Calculated properties

formula & symmetry & system & functional & result \\
\hline
HfNCl & R-3m, No. 166 & +1.5% biaxial strain parallel to (0001) & PBE+D3(BJ) & out-of-plane strain normal to (0001) -1.105 % \\
ordered W0.8Mo0.2C & Cm, No. 8 & -3% uniaxial deformation along [010] & PBEsol & computed energy gap 0.0 eV \\
Hf2Zr3Ti3Si8 & Pmm2, No. 25 & at a pressure of 6 GPa & optB88-vdW & D(E) averaged from about 0.4 eV below to about 0.4 eV above E_F 0.490 states/eV per atom \\
TlGaTe2 & I4/mcm, No. 140 & - & r2SCAN & ΔH_f -0.5 eV/atom \\
HfGeSi2O8 & C2 & - & SevenNet-l3i5+D3(BJ) (machine-learned potential) & ΔH_f -2.6 eV/atom \\
FeMoAs2 & Pmn21, No. 31 & -4.5% biaxial strain parallel to (100) & PET-OMat-S (machine-learned potential) & strain energy per atom 41.68 meV per atom; mean biaxial stress (tension positive) -8.535 GPa \\
MgPb & R-3m & on the lattice of InPb & PBE & DOS(E_F) 0.502 states/eV per atom; G_Hill 6.65 GPa; Young's modulus E in the Hill approximation 18.16 GPa; c11 43.95 GPa; c12 19.45 GPa; c13 16.62 GPa \\
MnPt & P4/mmm & - & PBE & magnetic moment per atom 0.0 μ_B/atom \\